{"compound": "La3 O6 Y1", "space_group": "Cm", "method": "GGA-PBEsol", "theoretical band gap [eV]": 3.8}
{"compound": "post-perovskite magnesium metagermanate", "space_group": "Cmcm", "system": "titanium-for-magnesium substitution, 1 in 6", "method": "r²SCAN", "lattice constant a [Å]": 2.835, "lattice constant b [Å]": 9.430, "lattice constant c [Å]": 6.934, "mean distance from the doped site to its 8 nearest neighbours [Å]": 2.257, "change in volume per atom [%]": 1.905}
{"compound": "Ni1 O6 Pt1 Sr2", "space_group": "R-3", "system": "(11-20) face, 8.3 Å film", "method": "r²SCAN", "density of states within about 0.2 eV of the Fermi level [states/eV per atom]": 0.731}
{"compound": "Fe4 Ir1", "system": "thin film exposing the (110) face, about 9 Å thick ({310} on the underlying cubic axes), with Mo for the outermost Fe", "method": "GGA-PBEsol", "mean distance to the nearest neighbour [Å]": 2.453, "height between the outermost atoms [Å]": 8.406, "distance from a replaced site to the nearest atom of the rest of the film [Å]": 2.426}